Calculated properties

Calculations on ordered Sc0.8Ga0.2N (R-3m) with DFT (PBE) yield an orientationally averaged effective hole mass (harmonic average) of 0.623 m_0.
Calculations on CsRbPb2Br6 (P4/mmm) with DFT (PBE) yield an orientationally averaged effective hole mass (harmonic average) of 0.174 m_0.
Calculations on ordered AlSb0.5As0.5 (P-4m2) with DFT-LDA yield an orientationally averaged effective hole mass (harmonic average) of 0.188 m_0, a modulus of rigidity (Hill average) of 35.09 GPa, a VRH-averaged elastic modulus E of 89.06 GPa, an elastic tensor component C11 of 118.2 GPa and an elastic tensor component C12 of 26.50 GPa.
With DFT (PBEsol), we obtain for Sc2InN3 (P-3m1) an orientationally averaged effective hole mass (harmonic average) of 0.403 m_0.
Calculations on ScIn3O6 (Cm) with TPSS yield an orientationally averaged effective hole mass (harmonic average) of 2.368 m_0.
Calculations on Cs2SnGeCl6 (Pm) with DFT (r2SCAN) (remark: doubtful) yield an orientationally averaged effective hole mass (harmonic average) of 1.810 m_0.
Calculations on Cs3BrI2 (C2/m) with TPSS yield an orientationally averaged effective hole mass (harmonic average) of 1.119 m_0.
With DFT (PBE), we obtain for Cs2NaInCl6 (Fm-3m) (remark: doubtful) an orientationally averaged effective hole mass (harmonic average) of 1.644 m_0.
Calculations on CsKTeCl6 (F-43m) (-1% [110] uniaxial strain) with DFT (PBE) (remark: doubtful) yield an orientationally averaged effective hole mass (harmonic average) of 2.319 m_0.
With PBE+D3, we obtain for SiCO4 (C222_1) (-3.6% [001] uniaxial strain) an orientationally averaged effective hole mass (harmonic average) of 1.892 m_0.
Calculations on MgSnF4 (Pmn2_1) with DFT-LDA (remark: doubtful) yield an orientationally averaged effective hole mass (harmonic average) of 2.574 m_0.
Calculations on scandium niobate (P-4m2) with DFT-LDA yield an orientationally averaged effective hole mass (harmonic average) of 1.321 m_0.